DFT results

optB88-vdW predicts that In2Ag4BiSb in Amm2 (remark: doubtful: it includes the strain energy of another functional's geometry) has a formation energy from the elements of 0.08 eV/atom.
DFT-r2SCAN gives MgTiNi2Sb2 in No. 122 a formation energy from the elements of -0.62 eV/atom.
HSE06+D3(BJ) predicts that a 2D form of tantalum(IV) selenide in No. 64 (1-layer slab) (remark: doubtful: it includes the strain energy of another functional's geometry) has a formation energy from the elements of -0.71 eV/atom.
rVV10 gives MnCoTe2 in No. 115 (remark: doubtful) a formation energy from the elements of -0.03 eV/atom.
r²SCAN+D3(BJ) gives P4Se3S3 in P21 a formation energy from the elements of -0.15 eV/atom.
DFT-r2SCAN predicts that CaLa2Ag6 in P6/mmm has a formation energy from the elements of -0.27 eV/atom.
DFT (LDA) gives L12 Cu3Zn (remark: doubtful: it includes the strain energy of another functional's geometry) a formation energy from the elements of -0.07 eV/atom. When Cu3Zn (phase not stated) is measured, the formation enthalpy is -30.1 kJ/mol, or -0.0781 eV/atom (298 K).
DFT-r2SCAN gives CoNi3B4 in No. 8 a formation energy from the elements of -0.26 eV/atom.
MS-PBEl predicts that RhPd2Cu5 in No. 139 (remark: doubtful: it includes the strain energy of another functional's geometry) has a formation energy from the elements of -0.01 eV/atom.
r²SCAN-L predicts that Sr2GaSbP in P21/m (remark: doubtful: it includes the strain energy of another functional's geometry) has a formation energy from the elements of -0.92 eV/atom.
DFT-PBEsol predicts that YSc4N5 in No. 12 has a formation energy from the elements of -2.02 eV/atom.
DFT-r2SCAN predicts that Cu5O8 in F-43m (remark: doubtful) has a formation energy from the elements of -0.42 eV/atom.
DFT-HSE06 gives NbWMo in No. 12 (remark: doubtful: it includes the strain energy of another functional's geometry) a formation energy from the elements of -0.07 eV/atom.
r²SCAN+D3(BJ) predicts that a 2D form of Nb2WS4Se2 in No. 8 (1-layer slab) has a formation energy from the elements of -0.98 eV/atom.
DFT-PBEsol gives BeZn3S4 in I-42m a formation energy from the elements of -0.89 eV/atom.
DFT-PBEsol predicts that Ba2La2SiGe3 in Cm has a formation energy from the elements of -0.73 eV/atom.
MACE-MPA-0 (machine-learned potential) gives Sc3Ni8In in No. 156 a formation energy from the elements of -0.45 eV/atom.
rev-vdW-DF2 predicts that silicon(IV) oxide in No. 14 (remark: doubtful: it includes the strain energy of another functional's geometry) has a formation energy from the elements of -2.92 eV/atom. When SiO2 (alpha, P3121) is measured, the formation enthalpy is -910.94 kJ/mol (298 K).
DFT-r2SCAN predicts that Zr3Co2PdAl3 in No. 189 has a formation energy from the elements of -0.62 eV/atom.
r²SCAN+D3(BJ) predicts that Hf4TaSe10 in No. 164 has a formation energy from the elements of -1.41 eV/atom.
r²SCAN+SOC gives Ta4GaTe4S4 in No. 216 a formation energy from the elements of -0.82 eV/atom.
DFT-HSE06 gives Ti2W2C3 in No. 12 (remark: doubtful: it includes the strain energy of another functional's geometry) a formation energy from the elements of -0.61 eV/atom.
PET-MAD-S 1.6 (machine-learned potential) gives BaScAuTe3 in P21/m a formation energy from the elements of -1.35 eV/atom.
DFT-r2SCAN predicts that Y3CuO in No. 63 has a formation energy from the elements of -1.37 eV/atom.
DFT-PBEsol predicts that Sn4Se5 in No. 87 has a formation energy from the elements of -0.38 eV/atom.
DFT-r2SCAN predicts that Cr2CoNi5 in No. 139 (remark: doubtful) has a formation energy from the elements of 0.05 eV/atom.
DFT-HSE06 gives TiMnS4 in No. 10 (remark: doubtful: it includes the strain energy of another functional's geometry) a formation energy from the elements of -0.99 eV/atom.
DFT-r2SCAN predicts that AlIn2B3P3Sb3 in No. 157 has a formation energy from the elements of -0.02 eV/atom.
rSCAN gives AgAlSTe in No. 9 (remark: doubtful: it includes the strain energy of another functional's geometry) a formation energy from the elements of -0.66 eV/atom.
vdW-DF3-opt2 predicts that BaGa3 in P63/mmc (remark: doubtful: it includes the strain energy of another functional's geometry) has a formation energy from the elements of -0.43 eV/atom.
r²SCAN+D3(BJ) gives zirconium triselenide in No. 11 a formation energy from the elements of -1.25 eV/atom.
DFT (LDA) predicts that Zn6Se4TeS in No. 21 (remark: doubtful: it includes the strain energy of another functional's geometry) has a formation energy from the elements of -0.64 eV/atom.